Computed values

* amorphous In-Ga-Zn oxide (In:Ga:Zn = 2:3:1), O atom (of a hydroxyl; neighbours Ga at 1.93 Å (which has 5 O), In at 2.14 Å (6 O); H at 0.977 Å; 0.98 Å from the defect) at interstitial H (charge -1; as a hydroxyl; nearest metals In at 2.6 Å, Ga at 2.6 Å, In at 2.7 Å, Ga at 2.8 Å and In at 2.8 Å): r2SCAN ΔSCF (remark: a learned potential made the glass; metals trap two of the electrons, and in HSE06 such forms are almost never as stable as charge +1; includes a lasting rearrangement of the glass; without the cell's charged background, about 0.2 eV higher per unit of positive charge) core-level O 1s binding-energy shift (relative to its element's mean in the defect-free film) 0.41 eV
* α-quartz GeO2, Pt at an interstitial site (Pt_i), in the most stable geometry along its diffusion pathway: GGA-PBEsol (remark: a rival form or path lies close; not checked against measurements) lowest principal value of the elastic dipole (positive if it expands the crystal) (charge +2, Fermi level at the valence band top) -1.5 eV, middle principal value of the elastic dipole (positive if it expands the crystal) (charge +2, Fermi level at the valence band top) 2.0 eV, highest principal value of the elastic dipole (positive if it expands the crystal) (charge +2, Fermi level at the valence band top) 4.9 eV
* clean Cu(110) surface, adsorbed product of the step NH3 → NH2* + H* (NH3 dissociates at a bond to H), areal coverage of 0.93 per square nanometer: r2SCAN on r2SCAN+rVV10 geometries (remark: the product may have lower forms) work function with the adsorbate 4.34 eV
* one H2O molecule on free-standing graphene with a four-atom hole (one C and its three neighbours), permeation TS: r2SCAN+rVV10 harmonic wavenumber of the guest with the sheet held still (highest mode) 3935 cm-1, harmonic wavenumber of the guest with the sheet held still (2nd highest mode) 3811 cm-1, harmonic wavenumber of the guest with the sheet held still (3rd highest mode) 1610 cm-1, harmonic wavenumber of the guest with the sheet held still (4th highest mode) 514 cm-1, harmonic wavenumber of the guest with the sheet held still (5th highest mode) 477 cm-1, harmonic wavenumber of the guest with the sheet held still (6th highest mode) 431 cm-1